Computed values

[rev-vdW-DF2] V3S2 [I4/mmm], sheet, 1 layer: vacuum work function = 4.5 eV